formula	space group	system	theory	remark	result	experiment
Li2B4O7	I41cd	-	DFT (r2SCAN)	-	theoretical density 2.41 g cm⁻³; decomposition energy (negative if stable) 1 meV per atom; E_coh per atom 6.27 eV/atom	density 2.44 g/cm³ (diomignite, natural mineral, directly measured)
orthorhombic MnFe₂SiN₄	Pmn2₁	element: Fe	r2SCAN, contact part	-	Fermi contact hyperfine field at Fe 21.4 T	-
tetragonal Rb₂MnPtF₆	I4/mmm	-	DFT (r2SCAN)	-	formation energy -2.45 eV/atom	-
V5W5Ge2C8	R3m	no spin	DFT (r2SCAN)	-	volume per atom 10.8 A^3/atom	-
trigonal SrMg₂N₂	P3̄m1	-	r2SCAN, harmonic	-	lowest zone-centre optical mode frequency calculated with r2SCAN (negative if imaginary) 139 cm⁻¹; ω_max(Γ) (r2SCAN, no LO-TO splitting) 509 cm⁻¹; lowest cell-doubling phonon frequency (r2SCAN, negative if imaginary) 90 cm⁻¹; r2SCAN most negative phonon frequency (0 if no imaginary modes) 0 cm⁻¹; highest lattice vibrational frequency from the r2SCAN meta-GGA 604 cm⁻¹; centre of gravity of the r²SCAN vibrational density of states 322 cm⁻¹	-
trigonal TiP₂O₆	P3̄1c	-	r2SCAN+rVV10	-	formation energy -2.61 eV/atom	-
monoclinic Sr₂CuO₂(OH)₂	C2/m	-	DFT (r2SCAN)	-	net spin moment 0.00 Bohr magnetons per atom	-
orthorhombic InIrS	Pmn2₁	-	DFT (r2SCAN)	-	shear modulus 69 GPa; elastic modulus (E) 175 GPa	-
orthorhombic sodium copper trifluoride (NaCuF₃)	Pnma	bands: r2scan	DFT (r2SCAN)	-	frontier d-electron bandwidth W 1.64 eV; magnitude of the largest tight-binding hopping matrix element of the frontier d bands 0.260 eV; effective lattice dimensionality set by the strong intersite hopping amplitudes 3; spread of the on-site energies of the frontier d orbitals 0.56 eV	-
hexagonal TbRu₃B₂	P6/mmm	-	DFT (PBE)	-	incompressibility 224 GPa	-
rhombohedral KLi₆MoO₆	R3̄m	-	DFT (r2SCAN)	the magnetic order is undecided	net spin moment 0.07 Bohr magnetons per atom	-
monoclinic LaCuSe₂	P2₁/c	-	hybrid DFT (HSE06)	-	theoretical band gap 1.73 eV	-